Formula, System, Functional, Remark, Initial-state oxygen 1s core-electron binding energy minus its mean value in the film without defects [eV], Initial-state chemical shift of the O 1s XPS binding energy from the same atom's defect-free value [eV]
non-crystalline InGaZnO4, "O atom (neighbours Ga at 1.84 Å (which has 4 O), Zn at 1.89 Å (4 O), Zn at 1.89 Å (4 O); 2.3 Å from the defect) at an O vacancy holding one H (charge -1; as H on metal; the missing O was bonded to 1 In, 1 Ga and 2 Zn; nearest metals Ga at 1.7 Å, Zn at 2.0 Å, Zn at 2.4 Å, In at 3.1 Å and Ga at 3.2 Å)", DFT-r2SCAN, "not checked against measurements; a learned potential made the glass; it may ionize in a larger cell; metals trap two of the electrons, and in HSE06 such forms are almost never as stable as charge +1; without the cell's charged background, about 0.2 eV higher per unit of positive charge; with the core hole its sign may differ", -1.05, -0.88